DFT results

1. Hf6PtAl2 in P-62m, (20-21) surface: r²SCAN surface energy 2.05 J/m2